{"formula": "thermal atomic layer deposition of Ni on Ni(111) from Ni(CH2CHCH2)2 and N2H4, with Ni(CH2CHCH2)2 dosed first", "case": "doses: 10 Pa for 2 s then 100 Pa for 10 s, with 5 s purges", "xc": "a mean-field microkinetic model on r²SCAN+rVV10//rev-vdW-DF2 (worse than guessing on published processes)", "remark": "this model missed its lab check; the model has no sink for the precursor's carbon, so any that stays limits growth; saturation is unsure, as dense layers rebuild the surface; self-limited growth", "net growth per cycle (GPC) of Ni at 300 °C [atoms/nm²]": 2.3}